Relaxed structures from a DFT study of one H2O molecule in amorphous La2Si2O7

They can include metastable forms, forms that only their symmetry keeps from distorting, and reference structures, such as a clean host or a free molecule. Many lattices were held, and may come from another functional. Learned potentials proposed many of the starting structures, and made any amorphous part.

A cell of the film with one added H2O (2 H, 20 La, 71 O and 20 Si atoms), relaxed in r2SCAN+rVV10:
113
Lattice="11.6534 -0.298 -0.0912 -0.302 11.5676 0.1782 -0.0929 0.1776 11.7196" pbc="T T T"
O 10.599 2.68 0.021
O 1.074 7.415 0.109
La 6.457 5.525 0.204
O 4.784 3.43 0.324
O 1.442 2.293 0.49
La 8.227 1.976 0.715
O 6.294 10.711 0.695
Si 0.36 3.438 0.782
La 9.281 8.609 0.772
H 6.062 -0.123 0.906
O 10.668 6.039 1.223
O 9.843 11.037 1.174
O 5.421 7.897 1.397
La 3.056 7.358 1.509
H 6.743 10.256 1.457
O 3.587 11.193 1.598
O 6.051 1.41 1.705
Si 5.367 2.867 1.708
O 6.636 3.863 2.007
O 7.489 6.553 2.216
O 0.203 3.832 2.383
O 3.819 5.468 2.447
O 7.576 9.163 2.381
Si 9.978 -0.053 2.548
Si 6.553 7.878 2.555
O 8.452 0.441 2.76
O 10.995 1.226 2.761
O 9.172 3.124 2.79
Si 10.932 6.444 2.796
O 10.28 7.94 2.892
O 4.365 2.919 3.007
O 2.747 9.121 3.053
Si 3.08 10.714 3.055
Si 10.683 2.785 3.185
O 0.855 6.909 3.308
O 1.608 11.399 3.277
Si 4.063 4.451 3.656
La 7.821 4.807 3.795
O 10.282 5.406 3.835
O 10.204 10.423 3.775
La 6.442 0.75 4.104
O 6.186 7.908 4.137
La 0.546 9.421 4.12
O 4.085 11.195 4.202
La 1.824 1.692 4.454
O 2.71 4.092 4.523
O 5.283 4.867 4.636
O 11.191 2.84 4.735
La 8.579 8.956 4.671
La 0.794 5.234 5.183
O 7.148 2.521 5.546
O 8.204 6.715 5.616
O 8.058 11.164 5.621
O 10.632 8.46 5.752
O 3.505 1.664 5.868
O 0.986 10.979 5.94
O 8.764 4.314 6.167
La 5.743 7.02 6.322
O 1.242 7.586 6.428
O 5.684 11.117 6.385
O 3.414 6.13 6.471
La 9.635 1.472 6.557
O 10.702 6.024 6.627
O 3.658 8.707 6.65
Si 9.053 5.844 6.677
Si 7.388 3.53 6.814
Si 11.343 7.538 6.833
O 0.66 1.555 6.877
La 4.017 3.713 6.876
Si 7.132 10.686 6.895
La 3.463 11.079 6.931
O 6.261 4.626 7.107
Si 2.766 7.463 7.092
O 7.387 9.1 7.14
O 1.576 3.96 7.183
Si 0.29 11.451 7.352
O 10.377 11.009 7.592
O 7.957 0.114 7.917
Si 0.679 2.857 7.934
O 10.781 3.001 7.948
O 8.061 2.785 8.051
O 8.633 6.119 8.195
O 11.234 8.067 8.308
O 1.335 10.972 8.491
O 4.398 1.978 8.665
O 5.244 7.224 8.748
O 2.615 7.327 8.751
La 8.957 8.413 9.095
O 4.667 10.84 9.069
O 3.76 4.911 9.16
O 1.131 2.319 9.382
Si 3.955 6.489 9.43
Si 5.003 0.757 9.523
Si 7.902 0.22 9.569
La 9.415 4.137 9.621
O 6.537 1.012 10.05
La 1.043 9.186 10.086
O 9.095 1.103 10.195
O 7.619 10.22 10.155
O 10.58 6.142 10.348
La 3.008 3.146 10.563
La 5.558 9.027 10.654
O 10.491 9.475 10.655
O 3.985 0.741 10.837
La 11.371 0.52 10.873
O 4.117 6.797 11.021
O 7.631 7.664 11.025
O 7.798 4.086 11.182
O 3.314 9.582 11.371
O 1.338 11.158 11.6
Si -0.107 6.403 11.702
O 0.785 5.003 11.773
Si 2.926 11.093 11.839

A cell of the film with one added H2O (2 H, 20 La, 71 O and 20 Si atoms), relaxed in r2SCAN+rVV10:
113
Lattice="11.6534 -0.298 -0.0912 -0.302 11.5676 0.1782 -0.0929 0.1776 11.7196" pbc="T T T"
O 10.729 2.594 0.091
O 0.998 4.779 0.14
La 6.547 5.506 0.18
O 4.925 3.37 0.273
O 1.555 2.258 0.584
La 9.166 8.705 0.739
La 8.349 1.961 0.817
Si 0.458 3.398 0.864
O 10.707 6 1.171
O 9.879 11.101 1.208
O 5.436 7.958 1.286
La 3.063 7.354 1.476
O 3.656 11.102 1.588
Si 5.438 2.858 1.712
O 6.166 1.424 1.75
O 6.616 3.938 2.06
O 7.511 6.659 2.184
O 3.769 5.451 2.412
O 7.549 9.263 2.373
O 0.272 3.812 2.461
Si 6.536 7.973 2.483
Si 10.051 -0.049 2.6
Si 10.944 6.47 2.725
O 9.227 3.128 2.825
O 10.293 7.968 2.804
O 8.544 0.455 2.87
O 11.07 1.221 2.854
O 4.372 2.919 2.967
O 2.775 9.082 3.071
Si 3.107 10.676 3.052
Si 10.723 2.786 3.246
O 0.865 6.932 3.257
O 1.631 11.364 3.253
Si 4.049 4.442 3.622
La 7.872 4.854 3.742
O 10.294 5.455 3.793
O 10.249 10.402 3.806
La 6.475 0.688 4.048
O 6.109 7.968 4.056
La 0.562 9.39 4.12
O 4.073 11.181 4.228
La 1.811 1.661 4.431
O 2.708 4.052 4.506
O 5.232 4.929 4.619
La 8.554 8.971 4.622
O 11.192 2.866 4.8
La 0.803 5.257 5.146
O 7.132 2.575 5.37
O 8.155 6.735 5.575
O 10.571 8.477 5.749
O 8.062 11.118 5.716
O 3.434 1.653 5.928
O 0.981 10.981 5.942
O 8.738 4.342 6.164
La 5.646 7.025 6.17
O 3.304 6.136 6.404
O 1.191 7.647 6.391
O 5.689 11.249 6.453
La 9.645 1.407 6.608
O 10.668 6.032 6.587
O 3.638 8.702 6.602
Si 7.367 3.491 6.689
Si 9.015 5.881 6.651
Si 11.291 7.547 6.819
O 0.62 1.542 6.917
La 3.917 3.71 6.853
La 3.463 11.073 6.926
Si 7.085 10.674 6.963
O 6.231 4.585 7.052
Si 2.711 7.483 7.052
O 1.485 3.965 7.154
O 7.232 9.072 7.179
Si 0.3 11.436 7.366
O 10.393 10.952 7.63
O 7.978 2.674 7.919
Si 0.649 2.857 7.968
O 7.988 -0.061 8.079
O 10.737 2.93 8.062
O 8.61 6.198 8.163
O 11.187 8.05 8.306
O 1.362 10.958 8.491
H 6.325 4.79 8.616
O 4.48 2.072 8.736
O 5.157 7.173 8.652
O 2.559 7.354 8.708
La 8.931 8.52 9.037
O 3.607 4.901 9.071
O 4.711 10.89 9.081
O 1.199 2.335 9.391
Si 3.873 6.458 9.369
Si 5.004 0.797 9.567
La 9.283 4.179 9.609
O 6.526 4.579 9.576
Si 7.882 0.214 9.711
H 6.282 3.64 9.667
La 0.998 9.178 10.088
O 6.527 1.054 10.155
O 9.097 1.122 10.242
O 10.707 5.94 10.283
La 5.492 8.905 10.481
O 7.515 10.284 10.514
La 3.018 3.201 10.63
O 10.44 9.488 10.626
O 3.929 0.746 10.829
La 11.42 0.566 10.89
O 7.639 7.65 10.887
O 4.084 6.759 10.953
O 3.331 9.579 11.297
O 8.125 4.135 11.534
Si -0.043 6.314 11.677
O 1.332 11.105 11.656
O 1.015 7.541 11.768
Si 2.933 11.067 11.838

A cell of the film with one added H2O (2 H, 20 La, 71 O and 20 Si atoms), relaxed in r2SCAN+rVV10:
113
Lattice="11.6534 -0.298 -0.0912 -0.302 11.5676 0.1782 -0.0929 0.1776 11.7196" pbc="T T T"
O 10.643 2.768 0.123
Si 3.078 10.86 0.145
O 0.92 4.938 0.296
O 0.968 7.577 0.26
O 1.447 2.377 0.617
La 8.234 2.165 0.728
La 9.324 8.728 0.656
Si 0.366 3.523 0.94
O 5.488 7.713 1.043
O 10.596 6.098 1.241
La 3.065 7.224 1.236
O 9.926 11.09 1.236
Si 5.401 3.184 1.505
O 7.847 6.657 1.643
O 3.776 10.959 1.608
O 6.49 4.365 1.783
O 6.081 1.827 2.066
Si 6.748 7.78 2.079
O 7.509 9.215 2.136
O 3.961 3.541 2.206
O 0.12 3.921 2.534
Si 10.013 -0.015 2.601
O 10.945 1.326 2.781
O 9.042 3.187 2.816
Si 10.809 6.527 2.811
O 8.474 0.35 2.918
O 10.234 8.062 2.871
O 2.83 8.895 3.041
O 3.622 6.035 3.144
Si 3.345 10.46 3.081
Si 10.546 2.859 3.261
O 0.713 6.963 3.389
O 2.028 11.29 3.538
Si 3.888 4.484 3.561
O 6.447 7.411 3.645
La 7.658 5.061 3.693
O 10.103 5.502 3.82
O 10.31 10.522 3.864
O 4.588 10.454 4.108
La 6.482 0.716 4.152
La 0.555 9.412 4.165
O 2.588 3.926 4.387
O 5.232 4.373 4.447
La 1.689 1.64 4.512
La 8.538 8.973 4.487
La 4.405 7.794 4.661
O 11.019 2.857 4.817
La 0.73 5.23 5.136
O 3.584 1.539 5.63
O 7.398 2.277 5.663
O 8.27 6.926 5.671
O 10.574 8.482 5.726
O 7.96 10.783 5.927
O 0.944 10.895 6.049
O 8.594 4.444 6.073
O 3.265 6.227 6.217
H 6.835 7.194 6.204
O 1.152 7.535 6.4
O 5.962 7.626 6.432
La 9.629 1.411 6.595
O 10.64 6.012 6.624
O 5.606 11.326 6.561
La 4.076 3.755 6.736
Si 8.97 5.906 6.701
O 3.349 8.842 6.652
Si 7.456 3.442 6.825
Si 11.273 7.527 6.794
O 0.721 1.485 6.939
O 1.598 3.901 7.028
Si 2.674 7.447 7.085
La 3.405 11.241 7.141
O 6.194 4.301 7.184
H 6.17 8.224 7.205
Si 6.943 10.75 7.215
Si 0.266 11.397 7.448
O 10.362 10.958 7.71
Si 0.755 2.859 7.908
O 10.856 2.979 7.858
O 6.885 9.347 8.027
O 7.955 0.228 8.111
O 8.284 2.837 8.054
O 8.66 6.145 8.251
O 11.273 8.099 8.264
O 1.316 11.022 8.624
O 4.345 1.986 8.681
O 2.639 7.267 8.721
O 3.686 4.816 8.891
La 9.047 8.669 8.96
O 4.745 10.986 9.173
O 1.195 2.47 9.411
La 9.671 4.16 9.547
Si 3.747 6.273 9.555
O 5.173 7.03 9.603
Si 5.013 0.901 9.653
Si 7.953 0.417 9.752
La 1.025 9.187 10.105
O 6.547 1.162 10.233
O 9.172 1.319 10.288
O 10.771 6.164 10.332
La 5.708 9.161 10.408
O 10.558 9.643 10.57
O 7.695 10.501 10.571
La 3.032 3.362 10.688
O 7.806 7.853 10.736
O 3.962 0.773 10.931
La 11.472 0.616 10.958
O 8.051 4.126 11.101
O 3.316 6.021 11.102
O 3.352 9.548 11.27
La 6.638 5.806 11.381
O 5.135 3.42 11.62
Si -0.103 6.47 11.8
O 1.38 11.119 11.763

A cell of the film (20 La, 70 O and 20 Si atoms), relaxed in r2SCAN+rVV10:
110
Lattice="11.6534 -0.298 -0.0912 -0.302 11.5676 0.1782 -0.0929 0.1776 11.7196" pbc="T T T"
O 5.191 3.046 0.009
Si 0.107 6.042 0.217
O 10.815 2.613 0.264
O 1.015 7.399 0.294
O 1.132 4.757 0.56
La 9.145 9.012 0.571
La 8.368 2.029 0.799
O 1.587 2.164 0.863
Si 0.522 3.344 1.123
La 3.259 7.145 1.141
O 5.515 7.925 1.075
O 10.149 -0.178 1.218
O 7.936 6.905 1.348
O 10.688 5.753 1.374
Si 5.392 3.495 1.523
O 6.02 4.985 1.613
O 3.929 10.662 1.585
Si 6.797 7.822 2.069
O 6.419 2.516 2.341
O 3.947 3.485 2.37
O 10.479 8.175 2.439
O 7.544 9.247 2.361
O 9.233 3.291 2.7
Si 9.852 -0.029 2.819
O 0.294 3.595 2.752
Si 10.608 6.578 2.783
O 8.34 0.498 2.991
Si 3.452 10.236 3.082
O 3.334 5.989 3.196
O 2.963 8.665 3.153
O 2.089 11.092 3.307
Si 10.566 2.836 3.43
O 10.8 1.196 3.471
La 7.496 4.797 3.55
O 6.526 7.254 3.615
Si 3.768 4.493 3.66
O 0.365 6.782 3.716
O 9.38 6.199 3.766
O 10.075 10.317 3.885
La 0.536 9.305 4.015
La 1.911 1.531 4.115
La 6.309 0.87 4.157
O 4.591 10.391 4.218
O 2.558 3.855 4.563
O 5.1 4.674 4.562
La 8.596 8.643 4.609
La 4.465 7.439 4.692
O 10.764 3.224 4.984
O 3.823 1.399 5.199
O 7.474 2.701 5.247
La 0.76 5.179 5.419
O 10.77 8.327 5.679
O 1.024 10.953 5.74
O 7.85 10.71 5.859
O 7.938 5.101 6.113
La 9.646 1.354 6.33
O 3.228 6.098 6.316
O 5.984 0.25 6.473
O 3.327 8.656 6.522
Si 7.413 3.584 6.64
La 3.95 3.57 6.813
O 1.053 7.281 6.795
O 8.389 7.636 6.84
La 3.469 11.071 6.844
O 10.364 5.941 6.891
Si 11.131 7.412 6.945
O 1.237 1.374 6.982
Si 6.867 10.861 7.145
Si 8.686 6.094 7.199
Si 2.649 7.342 7.173
Si 0.443 11.322 7.227
O 6.036 3.781 7.363
O 1.482 3.905 7.355
O 10.52 10.982 7.408
O 8.533 2.945 7.594
O 6.562 9.498 7.927
O 10.903 2.343 7.991
O 8.146 0.151 8.067
Si 0.85 2.599 8.05
O 1.409 10.602 8.311
O 11.013 8.086 8.38
O 4.008 1.923 8.69
O 8.4 5.653 8.709
La 8.993 9.249 8.72
O 2.796 7.264 8.8
O 3.754 4.74 8.895
O 4.512 10.941 9.002
Si 4.846 0.836 9.508
La 9.757 3.862 9.546
O 1.251 2.278 9.592
Si 3.832 6.173 9.585
Si 7.865 0.539 9.669
O 5.271 6.9 9.659
O 6.411 1.266 9.817
La 0.946 9.113 10.144
La 5.641 9.162 10.179
O 9.076 1.421 10.254
O 10.981 5.7 10.436
O 7.909 8.124 10.461
O 10.564 9.911 10.556
O 7.511 10.696 10.639
La 3.06 3.333 10.748
O 4.076 0.609 10.96
La -0.101 0.892 11.136
O 3.316 5.885 11.091
La 7.094 5.954 11.081
O 8.188 4.012 11.249
O 3.334 9.404 11.18
O 1.453 11.017 11.776
Si 3.061 10.881 11.855

A cell of the film with one added H2O (2 H, 20 La, 71 O and 20 Si atoms), relaxed in r2SCAN+rVV10:
113
Lattice="11.8269 -0.1896 -0.4347 -0.1991 11.0832 0.3887 -0.4164 0.3654 11.9932" pbc="T T T"
La 5.773 4.305 0.127
O 5.408 -0.01 0.23
H 2.038 0.109 0.274
O 10.41 5.763 0.363
O 3.461 3.787 0.737
O 0.619 4.002 0.765
O 4.738 6.577 0.955
La 11.38 1.148 1.297
La 7.484 10.039 1.292
Si 2.076 3.893 1.566
O 8.652 1.027 1.693
O 6.423 2.634 1.74
O 9.82 8.272 1.701
La 4.079 1.325 1.799
O 6.976 7.755 1.882
O 1.066 8.437 2.125
O 1.315 11.078 2.07
O 1.871 2.402 2.207
La 8.747 6.113 2.16
Si 5.694 6.867 2.26
Si 7.811 2.162 2.485
O 8.873 3.5 2.614
O 6.231 5.377 2.614
O 2.029 4.956 2.792
O 3.337 9.819 2.806
Si 1.664 9.751 2.885
O 5.866 10.212 2.992
O 10.819 10.391 3.051
O 11.322 2.464 3.24
Si 9.997 8.976 3.163
O 10.767 5.147 3.333
O 4.771 7.662 3.32
Si 4.684 9.272 3.547
Si 10.245 3.611 3.584
O 8.529 9.443 3.673
O 4.167 2.3 3.84
La 0.95 6.784 3.784
O 7.4 1.793 4.018
O 10.794 7.984 4.205
La 2.001 3.034 4.547
O 1.385 9.66 4.482
La 5.774 3.87 4.555
O 8.398 6.383 4.687
O 9.816 3.578 5.133
O 4.74 9.553 5.132
La 7.036 10.526 5.144
O 3.628 4.565 5.424
O 2.645 7.097 5.614
La 11.019 10.32 5.571
O 1.08 5.1 5.781
La 10.453 5.695 5.992
O 6.065 6.04 5.989
Si 7.528 6.769 6.005
Si 2.604 5.576 6.186
La 2.833 9.375 6.347
O 8.973 10.988 6.336
O 7.252 8.344 6.427
O 7.143 3.353 6.534
O -0.212 1.57 6.822
La 9.295 2.05 6.823
O 2.328 2.308 6.764
O 8.45 6.181 7.283
O 10.416 8.886 7.318
Si 1.264 1.247 7.398
O 1.204 10.733 7.405
O 3.868 11.06 7.677
O 10.523 3.938 7.845
O 3.023 5.492 7.776
O 6.575 11.145 7.806
Si 5.364 0.572 7.965
O 5.34 2.247 8.009
Si 6.557 3.376 8.011
La 5.112 6.885 7.978
O -0.116 6.871 8.293
O 3.215 8.313 8.435
La 8.333 9.534 8.361
Si 11.079 8.025 8.507
O 5.992 4.708 8.714
O 9.613 0.44 8.804
La 3.147 3.271 8.827
O 1.729 1.346 8.961
O 7.844 2.856 8.972
O 6.926 7.71 9.346
O 4.999 0.272 9.573
Si -0.389 3.918 9.585
O 1.161 4.359 9.564
La 8.431 5.68 9.619
O 9.857 7.74 9.578
O 11.433 2.182 9.679
La 1.818 6.732 9.701
O 0.409 8.951 9.825
La 2.488 10.227 9.773
Si 10.368 1.012 10.085
O 10.62 4.672 10.268
O 4.232 6.384 10.462
Si 7.92 2.542 10.625
O 4.617 2.644 10.798
Si 5.305 1.185 10.912
H 1.549 1.265 10.866
O 6.945 1.284 10.898
O 9.374 1.963 11.038
Si 6.925 8.052 10.963
O 7.993 9.225 11.235
O 7.558 3.938 11.288
O 2.786 8.454 11.308
O 5.433 8.66 11.303
O 2.149 0.739 11.433
Si 4.149 7.665 11.494
O 10.773 11.039 11.523
Si 11.234 5.415 11.623
O 7.175 6.585 11.632
O 0.426 6.776 11.664
La 10.853 8.601 11.743

A cell of the film with one added H2O (2 H, 20 La, 71 O and 20 Si atoms), relaxed in r2SCAN+rVV10:
113
Lattice="11.8269 -0.1896 -0.4347 -0.1991 11.0832 0.3887 -0.4164 0.3654 11.9932" pbc="T T T"
La 5.802 4.254 0.113
O 10.638 5.799 0.599
H 1.617 10.47 0.701
O 3.537 3.655 0.762
O 0.733 3.978 0.757
O 4.825 6.504 0.915
La 11.444 1.186 1.278
La 7.718 9.954 1.319
O 1.62 0.079 1.62
Si 2.164 3.85 1.591
O 6.422 2.571 1.721
O 9.82 8.293 1.681
O 8.665 0.982 1.787
La 4.068 1.267 1.919
O 7.029 7.722 1.876
La 8.795 6.085 2.168
Si 5.745 6.831 2.242
O 1.907 2.405 2.301
O 0.971 8.564 2.382
Si 7.799 2.141 2.508
O 8.874 3.465 2.643
O 6.274 5.35 2.636
O 2.143 4.957 2.769
O 5.814 10.231 2.776
O 3.278 9.788 2.904
Si 1.604 9.918 3.017
O 10.884 10.394 2.976
Si 10.088 8.974 3.144
O 4.791 7.66 3.243
O 11.329 2.418 3.285
O 10.749 5.084 3.408
Si 4.706 9.268 3.473
Si 10.233 3.542 3.638
La 0.909 6.674 3.697
O 8.611 9.437 3.661
O 4.189 2.308 3.944
O 7.352 1.816 4.043
O 10.891 8.006 4.192
La 2.033 3.011 4.616
La 5.791 3.884 4.615
O 1.392 10.201 4.601
O 8.428 6.411 4.66
O 4.833 9.557 5.054
La 7.075 10.549 5.068
O 9.817 3.496 5.189
O 3.626 4.609 5.44
O 2.582 7.144 5.544
La 11.063 10.361 5.582
O 1.072 5.102 5.77
O 6.083 6.07 5.949
La 10.438 5.649 5.998
Si 7.54 6.81 5.962
Si 2.582 5.634 6.156
La 2.878 9.427 6.294
O 8.983 10.98 6.297
O 7.25 8.383 6.37
O 7.227 3.416 6.592
O 2.247 2.291 6.831
La 9.232 1.99 6.9
O -0.259 1.521 7.004
O 8.458 6.256 7.249
O 6.822 0.195 7.257
O 10.417 8.865 7.277
Si 1.238 1.205 7.522
O 1.231 10.71 7.489
O 3.916 11.069 7.556
O 2.995 5.565 7.748
Si 5.39 0.661 7.803
O 5.226 2.335 7.778
Si 6.506 3.364 8.01
O 10.298 3.988 8.01
La 5.135 6.889 7.964
O -0.155 6.809 8.261
La 8.338 9.512 8.296
O 3.274 8.348 8.406
Si 11.082 7.992 8.458
O 6.063 4.744 8.698
O 9.603 0.363 8.829
La 3.063 3.321 8.807
O 7.594 2.607 9.043
O 1.766 1.315 9.071
Si 11.332 3.746 9.233
O 6.965 7.702 9.316
O 5.123 0.361 9.418
O 1.049 4.371 9.526
La 8.455 5.632 9.531
La 1.818 6.751 9.65
O 9.88 7.735 9.562
O 11.303 2.2 9.748
O 0.47 8.871 9.718
La 2.572 10.24 9.77
Si 10.276 0.986 10.133
O 10.602 4.709 10.402
O 4.289 6.321 10.412
O 4.678 2.785 10.55
Si 7.738 2.445 10.703
Si 5.11 1.244 10.809
Si 7.003 8.036 10.933
O 9.194 1.853 11.055
O 6.712 1.273 11.237
O 8.035 9.242 11.201
O 7.532 3.913 11.271
O 2.872 8.362 11.286
O 5.496 8.614 11.284
Si 4.238 7.586 11.451
O 7.309 6.583 11.604
O 10.65 11.06 11.63
O 0.518 6.783 11.675
La 10.919 8.649 11.7
O 4.172 0.483 11.828
O 1.286 10.144 11.951
Si -0.489 5.626 12.135
H 1.955 9.469 12.219

A cell of the film with one added H2O (2 H, 20 La, 71 O and 20 Si atoms), relaxed in r2SCAN+rVV10:
113
Lattice="11.8269 -0.1896 -0.4347 -0.1991 11.0832 0.3887 -0.4164 0.3654 11.9932" pbc="T T T"
O 4.836 0.027 -0.101
La 5.87 4.289 0.133
O 10.446 5.828 0.455
O 3.396 3.768 0.665
O 0.626 4.06 0.866
O 4.805 6.523 1.028
La 11.545 1.104 1.304
La 7.673 9.96 1.321
Si 2.1 3.938 1.63
O 9.739 8.386 1.604
O 6.463 2.578 1.704
O 8.69 0.96 1.813
La 3.958 1.178 1.864
O 7.063 7.7 1.904
O 1.016 8.413 1.944
O 1.502 11.105 2.219
O 1.883 2.445 2.26
La 8.861 6.099 2.276
Si 5.793 6.812 2.313
Si 7.826 2.139 2.508
O 3.405 9.599 2.547
O 8.92 3.448 2.654
O 6.33 5.324 2.665
Si 1.744 9.616 2.756
O 5.872 10.169 2.846
O 2.172 4.98 2.851
O 10.986 10.305 2.989
Si 10.077 8.95 3.096
O 11.326 2.299 3.352
O 10.846 5.02 3.393
O 4.912 7.608 3.41
Si 4.696 9.223 3.451
Si 10.282 3.501 3.65
O 8.676 9.492 3.727
La 1.054 6.81 3.838
O 4.167 2.266 3.892
O 7.356 1.83 4.048
O 10.8 7.81 4.008
O 1.572 9.232 4.327
La 2.071 2.983 4.632
La 5.794 3.862 4.622
O 8.415 6.372 4.701
O 4.611 9.694 4.992
La 6.98 10.56 5.076
O 9.836 3.492 5.199
O 3.655 4.521 5.523
La 10.876 10.515 5.455
O 1.121 5.204 5.789
O 2.851 7.101 5.824
La 10.462 5.646 5.999
O 6.092 6.048 6.014
Si 7.532 6.812 5.998
O 1.49 0.245 6.078
Si 2.648 5.561 6.282
O 7.213 8.4 6.332
O 8.863 11.01 6.309
La 2.795 9.459 6.372
O 7.169 3.447 6.632
O 11.388 1.247 6.687
La 9.149 2.018 6.918
O 1.939 2.687 6.989
O 6.758 0.238 7.228
Si 1.155 1.293 7.308
O 8.492 6.329 7.28
O 10.523 9.055 7.265
O 3.842 11.121 7.673
Si 5.359 0.709 7.841
O 5.198 2.387 7.869
O 3.023 5.437 7.888
O 10.31 4.013 7.972
La 5.049 6.882 7.965
Si 6.491 3.414 8.076
O -0.098 6.964 8.208
La 8.325 9.525 8.274
Si 11.14 8.137 8.438
O 3.261 8.443 8.548
O 1.732 0.92 8.777
O 6.109 4.802 8.783
O 9.546 0.374 8.862
La 2.979 3.209 8.974
O 7.631 2.659 9.07
Si 11.309 3.761 9.206
O 6.865 7.772 9.285
O 5.211 0.401 9.467
O 9.885 7.835 9.48
O 1.012 4.425 9.586
La 8.421 5.712 9.576
O 11.393 2.176 9.657
La 1.799 6.776 9.691
O 0.5 9.002 9.773
La 2.769 10.232 10.044
Si 10.346 0.974 10.098
O 10.521 4.615 10.406
O 4.199 6.334 10.514
Si 7.862 2.484 10.726
O 4.794 2.787 10.671
Si 5.27 1.258 10.876
H 1.168 2.141 10.937
Si 6.869 8.073 10.909
O 9.333 1.888 11.056
O 6.875 1.278 11.244
O 2.118 2.157 11.186
O 7.929 9.254 11.18
O 7.623 3.939 11.314
O 5.366 8.64 11.308
O 2.747 8.355 11.436
O 7.159 6.599 11.544
O 10.842 11.06 11.539
O 0.368 6.758 11.583
Si 4.132 7.584 11.569
H 2.327 2.996 11.709
Si 11.211 5.427 11.677
La 10.851 8.605 11.675

A cell of the film with one added H2O (2 H, 20 La, 71 O and 20 Si atoms), relaxed in r2SCAN+rVV10:
113
Lattice="11.8269 -0.1896 -0.4347 -0.1991 11.0832 0.3887 -0.4164 0.3654 11.9932" pbc="T T T"
La 5.68 4.306 0.076
O 3.229 4.462 0.071
O 5.251 -0.022 0.212
O 10.234 5.671 0.222
O 0.574 4.049 0.727
O 4.792 6.636 0.894
La 0.068 1.607 1.214
Si 2.199 4.117 1.241
La 7.388 10.007 1.301
O 1.743 0.145 1.736
O 2.301 2.568 1.748
O 9.76 8.094 1.692
O 8.455 0.925 1.79
O 6.365 2.682 1.773
O 6.962 7.762 2.012
La 4.094 0.873 2.118
La 8.677 6.022 2.08
Si 5.666 6.846 2.259
O 0.974 8.612 2.283
Si 7.728 2.17 2.524
O 11.073 10.197 2.479
O 8.894 3.441 2.579
O 2.194 5.009 2.598
O 6.185 5.341 2.57
O 11.506 2.63 2.856
Si 10.108 8.919 3.039
Si 0.936 10.053 3.049
O 10.806 5.217 3.111
O 5.788 10.086 3.103
H 9.543 0.593 3.224
O 4.667 7.536 3.317
Si 10.356 3.676 3.384
H 10.786 1.479 3.597
La 1.072 6.752 3.608
O 3.276 9.801 3.561
O 8.779 9.582 3.663
Si 4.692 9.088 3.8
O 10.086 0.892 3.997
O 4.148 2.237 3.958
O 7.325 1.83 4.074
O 10.98 8.061 4.122
La 2.078 3.075 4.412
La 5.776 3.881 4.564
O 1.078 10.32 4.65
O 8.515 6.348 4.7
O 10.089 3.567 4.967
La 7.083 10.421 5.215
O 3.61 4.652 5.349
O 5.015 9.14 5.397
O 2.572 7.184 5.557
O 1.084 5.131 5.673
La 10.943 10.149 5.698
La 10.553 5.647 5.997
O 6.14 6.025 5.955
Si 7.63 6.697 6.027
Si 2.579 5.654 6.132
La 2.805 9.538 6.14
O 11.551 1.283 6.408
O 7.155 3.351 6.502
O 7.417 8.27 6.47
O 8.862 10.818 6.532
La 9.297 2.021 6.591
O 2.219 2.301 6.655
O 8.517 6.044 7.292
Si 1.222 1.224 7.373
O 10.386 8.664 7.359
O 1.172 10.682 7.478
O 3.819 11.119 7.586
O 3.007 5.556 7.715
O 10.547 3.791 7.769
Si 5.309 0.564 7.944
La 5.092 7.014 7.864
O 6.498 11.041 7.851
O 5.339 2.239 7.964
Si 6.554 3.376 7.977
O 3.142 8.38 8.324
O -0.094 6.71 8.414
La 8.352 9.524 8.431
Si 11.069 7.868 8.576
O 9.658 0.498 8.702
La 3.12 3.265 8.727
O 5.977 4.717 8.654
O 1.728 1.362 8.932
O 7.806 2.818 8.953
O 6.912 7.72 9.36
O 4.871 0.292 9.547
Si -0.381 3.903 9.526
O 1.164 4.338 9.47
La 8.363 5.637 9.639
O 9.838 7.648 9.649
La 2.401 10.176 9.621
La 1.886 6.661 9.825
O 0.379 8.86 9.862
Si 10.357 1.024 10.013
O 10.635 4.714 10.161
O -0.389 2.432 10.266
O 4.363 6.576 10.349
Si 7.845 2.492 10.596
O 4.5 2.645 10.779
Si 5.186 1.188 10.901
O 6.831 1.263 10.906
O 9.291 1.875 10.999
Si 6.95 8.059 10.97
O 7.486 3.888 11.27
O 2.842 8.53 11.282
O 8.071 9.191 11.265
O 5.522 8.785 11.374
O 10.832 11.05 11.417
Si 4.226 7.774 11.458
Si 11.144 5.439 11.561
O 7.111 6.593 11.662
La 10.757 8.63 11.73
O 0.351 6.831 11.762
